First-principles data

HgZnSTe (space group No. 160) / r2SCAN / electronic DOS in a window of about ±0.2 eV centered on the Fermi energy: 0.029 states/eV per atom
MoVS2Se2 (space group No. 187) / LDA / electronic DOS in a window of about ±0.2 eV centered on the Fermi energy: 0.567 states/eV per atom / maximum spin magnetic moment on a single atom: 0.000 Bohr magnetons
AuCu3Sn4 (space group No. 10) / PW91 / electronic DOS in a window of about ±0.2 eV centered on the Fermi energy: 0.322 states/eV per atom
LiGa3 (space group Pm-3m), on the lattice of LiAl3 / LDA (VWN) / electronic DOS in a window of about ±0.2 eV centered on the Fermi energy: 0.351 states/eV per atom
SiGe (space group No. 194) / PBEsol / electronic DOS in a window of about ±0.2 eV centered on the Fermi energy: 0.463 states/eV per atom / arithmetic mean of the Voigt and Reuss shear moduli: 30.19 GPa / Hill Young's modulus EH: 80.76 GPa / stiffness matrix element C11: 106.5 GPa / stiffness matrix element C12: 51.26 GPa / stiffness matrix element C13: 81.22 GPa
CdHgAsCl (space group No. 156), lattice fixed to that of CdHgPCl / AM05 / electronic DOS in a window of about ±0.2 eV centered on the Fermi energy: 0.174 states/eV per atom / mean carrier speed at the Fermi energy: 3.803 10⁵ m/s
SbGaSe2Te (space group No. 8) / r²SCAN+D3(BJ) / electronic DOS in a window of about ±0.2 eV centered on the Fermi energy: 0.130 states/eV per atom
Cd2PtZn (space group No. 123) / RPBE / electronic DOS in a window of about ±0.2 eV centered on the Fermi energy: 0.367 states/eV per atom / mean carrier speed at the Fermi energy: 9.109 10⁵ m/s
tantalum (space group No. 229) / PW91 / electronic DOS in a window of about ±0.2 eV centered on the Fermi energy: 1.364 states/eV per atom / mean carrier speed at the Fermi energy: 5.888 10⁵ m/s / arithmetic mean of the Voigt and Reuss shear moduli: 61.54 GPa / Hill Young's modulus EH: 167.2 GPa / stiffness matrix element C11: 265.7 GPa / stiffness matrix element C12: 162.5 GPa; vs measured: shear modulus 68.9 GPa (fiber), Young's modulus 190 GPa (bcc, 293 K), C11 266.7 GPa (single crystal, 300 K), C12 161 GPa (single crystal, 300 K)
SrMnPbBi (space group No. 139) / PW91 (remark: not the ground state) / electronic DOS in a window of about ±0.2 eV centered on the Fermi energy: 0.883 states/eV per atom / spin polarization P close to the Fermi level: -20.16 % / maximum spin magnetic moment on a single atom: 3.785 Bohr magnetons
CuBiO2 (space group No. 99), at 4 GPa / PBEsol / electronic DOS in a window of about ±0.2 eV centered on the Fermi energy: 0.172 states/eV per atom / mean carrier speed at the Fermi energy: 5.494 10⁵ m/s
FeB-type HfSi (space group Pnma), +2% uniaxial strain along [100], other dimensions held / PBEsol / electronic DOS in a window of about ±0.2 eV centered on the Fermi energy: 0.235 states/eV per atom / total energy per atom referenced to zero strain: 5.011 meV atom⁻¹ / uniaxial stress (tension positive): 4.809 GPa
WNbS2Se2 (space group No. 156) / GFN1-xTB (tight binding) / electronic DOS in a window of about ±0.2 eV centered on the Fermi energy: 0.770 states/eV per atom / stiffness matrix element C11: 139.0 GPa / stiffness matrix element C12: 34.16 GPa / stiffness matrix element C13: 16.19 GPa / stiffness matrix element C33: 93.30 GPa / stiffness matrix element C44: -2.87 GPa
HfNbAs4 (space group No. 8) / revPBE / electronic DOS in a window of about ±0.2 eV centered on the Fermi energy: 0.359 states/eV per atom
NbW3 (space group No. 221) / r2SCAN / electronic DOS in a window of about ±0.2 eV centered on the Fermi energy: 1.381 states/eV per atom / mean carrier speed at the Fermi energy: 3.531 10⁵ m/s
zirconium carbosulfide MAX phase / PBE / electronic DOS in a window of about ±0.2 eV centered on the Fermi energy: 0.195 states/eV per atom